Simulation summary

1. Pb3ZnS4 [Pmn21, no. 31]: HSE06 density 6.614 g/cc, ⟨d_NN⟩ 2.562 Å, a 11.26 Å, cell length b 6.029 Å, unit cell dimension c 6.032 Å, average of the 6 shortest interatomic distances from the Zn site 2.851 Å
2. Na3BrI2 [Cm, no. 8], P1 ordered phase: GGA-PBEsol density 2.755 g/cc, ⟨d_NN⟩ 2.915 Å, a 8.373 Å, cell length b 14.57 Å, unit cell dimension c 8.415 Å, β (conventional cell) 108.9 °
3. RhCu5Ir3 [Imm2, no. 44]: GGA-PBEsol density 14.45 g/cc, ⟨d_NN⟩ 2.552 Å, a 3.730 Å, cell length b 7.785 Å, unit cell dimension c 7.895 Å, average of the 12 shortest interatomic distances from the Cu site 2.620 Å
4. CoFe8Pd3 [P2/m, no. 10]: GGA-PBEsol density 9.326 g/cc, ⟨d_NN⟩ 2.537 Å, a 5.137 Å, cell length b 3.691 Å, unit cell dimension c 8.102 Å, β (conventional cell) 107.0 °
5. krypton [Fm-3m, no. 225]: HSE06+D3 (remark: doubtful: two programs disagree under rVV10) density 2.467 g/cc; vs lab value: Kr (fcc, Fm-3m): density = 3.09 g/cm³
6. GeSnO3 [R3m, no. 160]: HSE06 density 5.831 g/cc, ⟨d_NN⟩ 1.977 Å
7. Au2Al2GeO6 [C2/m]: GGA-PBEsol density 7.785 g/cc, ⟨d_NN⟩ 1.929 Å, a 4.980 Å, cell length b 8.661 Å, unit cell dimension c 6.297 Å, β (conventional cell) 104.4 °
8. VSi2C3 [Cmc21], Cmc21 order with 56% unlike pairs: r²SCAN density 3.637 g/cc, ⟨d_NN⟩ 1.893 Å, a 3.131 Å, cell length b 16.63 Å, unit cell dimension c 5.019 Å
9. VIr3 [I4/mmm, no. 139]: r²SCAN density 18.80 g/cc, ⟨d_NN⟩ 2.694 Å, a 3.819 Å, unit cell dimension c 7.601 Å, average of the 12 shortest interatomic distances from the Ir site 2.696 Å
10. Sr2Ag2CuO2Se2 [I4/mmm, no. 139]: r²SCAN density 6.520 g/cc, ⟨d_NN⟩ 2.484 Å, a 4.030 Å, unit cell dimension c 20.21 Å, average of the 4 shortest interatomic distances from the Cu site 2.015 Å
11. ordered Hf0.25Zr0.75P [P-6m2, no. 187], P-6m2 chemical order, 20% hetero-pairs: r²SCAN density 6.465 g/cc, ⟨d_NN⟩ 2.609 Å, a 3.697 Å, unit cell dimension c 25.01 Å
12. In2Sb7 [P-31m]: r²SCAN density 6.220 g/cc, ⟨d_NN⟩ 3.063 Å, a 6.209 Å, unit cell dimension c 8.651 Å, average of the 12 shortest interatomic distances from the Sb site 3.600 Å